DFT results

When the (103) surface plane of tetragonal SnRu₄Ti₂Ge in I4₁/amd is calculated with r2SCAN+rVV10, the surface energy σ is 2.8 J/m^2.

We ran r2SCAN on the (01-12) surface plane of rhombohedral Sn₈NaK₇O₁₂ in R32 and found that its surface energy σ is 0.5 J/m^2.